Simulation summary

crystal, symmetry, system, method, result
Hg2Zn3S2Te3, Imm2, -2% uniaxial strain along [100], HSE12+SOC, average volume per atom 27.0 A^3/atom
2H-chromium disulfide, "P63/mmc, No. 194", +1.8% shear strain between [11-20] and [0001], r2SCAN+D3(BJ), strain energy E_s 0.141 meV/atom; tangential stress 0.153 GPa